MgZrSb, (001) film, about 7 Å thick (on the ordered crystal's own axes), with Lu for the outermost Mg | DFT-r2SCAN | density of states within about 0.2 eV of the Fermi energy 0.814 states/eV per atom
Zr8Au intermetallic (I4/mmm, #139), (101) face, 11.6 Å thick | r²SCAN+SOC | density of states within about 0.2 eV of the Fermi energy 1.247 states/eV per atom
hafnium nickel germanide (HfNiGe) (P6_3mc, #186), (10-10) face, 14.0 Å thick | DFT-PBEsol | density of states within about 0.2 eV of the Fermi energy 0.482 states/eV per atom
Sc2IrCoGa4 (Amm2) | BLYP | density of states within about 0.2 eV of the Fermi energy 0.702 states/eV per atom
MgZn2 intermetallic (C2/c, #15), (001) face, 7.2 Å thick | DFT (LDA) | density of states within about 0.2 eV of the Fermi energy 0.306 states/eV per atom
ZrPt8 intermetallic (I4/mmm, #139), (100) face, 8.4 Å thick | DFT-PBEsol (remark: doubtful) | density of states within about 0.2 eV of the Fermi energy 1.225 states/eV per atom
TaW6 (R-3) | DFT-r2SCAN | density of states within about 0.2 eV of the Fermi energy 0.342 states/eV per atom
praseodymium iridium germanide (PrIr2Ge2) (P4/nmm, #129), (100) face, 4.2 Å thick | DFT-PBEsol (remark: doubtful) | density of states within about 0.2 eV of the Fermi energy 1.696 states/eV per atom
hafnium zirconium tantalum selenide (HfZrTa2Se8) (C2/m, #12), atomically thin sheet, 1 monolayer | optB88-vdW | density of states within about 0.2 eV of the Fermi energy 0.383 states/eV per atom
VMo2 intermetallic (I4/mmm, #139), (001) face, 18.4 Å thick | DFT-r2SCAN | density of states within about 0.2 eV of the Fermi energy 0.998 states/eV per atom
Mn2Fe intermetallic (C2/m, #12), (110) face, 11.7 Å thick | DFT-PBEsol (remark: doubtful) | density of states within about 0.2 eV of the Fermi energy 1.176 states/eV per atom | spin polarization ratio near the Fermi energy 1.98 % | largest single-site spin moment (m_max) 3.084 μB
Sr2Ag6Sn (P-3m1), (10-10) surface, 10.3 Å film | DFT-PBEsol | density of states within about 0.2 eV of the Fermi energy 0.444 states/eV per atom
Ag7Cu3 intermetallic (P4/mmm, #123), (110) face, 6.0 Å thick | DFT-r2SCAN (remark: doubtful) | density of states within about 0.2 eV of the Fermi energy 0.246 states/eV per atom
HfZr2NbN4 (P4/mmm), (110) surface, 6.7 Å film | r²SCAN+D3(BJ)-ATM | density of states within about 0.2 eV of the Fermi energy 0.419 states/eV per atom
AuAg8 intermetallic (I4/mmm, #139), (100) face, 4.3 Å thick | GAM (remark: doubtful) | density of states within about 0.2 eV of the Fermi energy 0.285 states/eV per atom
TiCu8 (I4/mmm), (100) surface, 7.7 Å film | DFT-PBEsol | density of states within about 0.2 eV of the Fermi energy 0.613 states/eV per atom
Pt3Pd2Cu (P-3m1) | DFT (LDA) | density of states within about 0.2 eV of the Fermi energy 1.560 states/eV per atom
Nb4NiInC2 (P-6m2), (11-20) surface, 4.7 Å film | DFT-HSE06 (remark: doubtful) | density of states within about 0.2 eV of the Fermi energy 0.346 states/eV per atom
barium gold arsenide (BaAu4As2) (C2/m, #12), (100) face, 8.0 Å thick | DFT-HSE06 | density of states within about 0.2 eV of the Fermi energy 0.153 states/eV per atom
SrAg2GeSi (I4mm, #107), (100) face, 8.7 Å thick | rev-vdW-DF2 | density of states within about 0.2 eV of the Fermi energy 0.350 states/eV per atom
lanthanum zinc silicide (La2ZnSi) (P2_1/m, #11), (010) face, 6.2 Å thick | DFT-r2SCAN | density of states within about 0.2 eV of the Fermi energy 0.949 states/eV per atom
Pt2CuZn intermetallic (R-3m, #166), (11-20) face, 8.3 Å thick | v2-sregTM | density of states within about 0.2 eV of the Fermi energy 0.534 states/eV per atom
tungsten molybdenum aluminum nitride (WMo2AlN4) (P3m1, #156), (11-20) face, 7.4 Å thick | DFT-r2SCAN (remark: doubtful: a missing or small moment may come from starting with too little spin, or none) | density of states within about 0.2 eV of the Fermi energy 0.294 states/eV per atom
manganese cobalt aluminum boride (MnCoAlB2) (Amm2, #38) | N12 | density of states within about 0.2 eV of the Fermi energy 0.571 states/eV per atom
iron nickel arsenide (Fe2NiAs) (I4/mmm, #139), (100) face, 3.5 Å thick | DFT-HSE06 | density of states within about 0.2 eV of the Fermi energy 0.144 states/eV per atom | spin polarization ratio near the Fermi energy -3.20 % | largest single-site spin moment (m_max) 3.300 μB
Cr2Te2BrI (Pmm2, #25), atomically thin sheet, 1 monolayer | HSE06+D3(BJ) | density of states within about 0.2 eV of the Fermi energy 0.115 states/eV per atom | spin polarization ratio near the Fermi energy 75.14 % | largest single-site spin moment (m_max) 3.334 μB
Ti4AuZn (P4/mmm), (110) surface, 8.5 Å film | DFT-r2SCAN | density of states within about 0.2 eV of the Fermi energy 1.337 states/eV per atom
Sn4SbP2 (R-3m, #166) | DFT-r2SCAN | density of states within about 0.2 eV of the Fermi energy 0.316 states/eV per atom | VRH shear modulus G 32.06 GPa | Hill-averaged Young's modulus 79.76 GPa | elastic stiffness c11 100.1 GPa | elastic stiffness c12 37.45 GPa | elastic stiffness c13 28.89 GPa
calcium rhodium germanide (CaRh2Ge2) (I4/mmm, #139), (100) face, 4.1 Å thick | DFT (LDA) | density of states within about 0.2 eV of the Fermi energy 0.667 states/eV per atom
CoNi2 intermetallic (I4_1/amd, #141), (001) face, 5.2 Å thick | DFT-r2SCAN (remark: doubtful: the k-mesh, or the interpolation on it, may be too coarse) | density of states within about 0.2 eV of the Fermi energy 1.074 states/eV per atom
Co3Cu2Al2 (R3m), (11-20) surface, 3.9 Å film | DFT-r2SCAN | density of states within about 0.2 eV of the Fermi energy 0.479 states/eV per atom | spin polarization ratio near the Fermi energy -41.31 % | largest single-site spin moment (m_max) 2.098 μB
YAgAl (P-6m2), (11-20) surface, 6.9 Å film | DFT-r2SCAN (remark: doubtful: the cells may differ in a second way, such as a distortion that only some of them made, so their differences needn't come from the stated change) | density of states within about 0.2 eV of the Fermi energy 0.740 states/eV per atom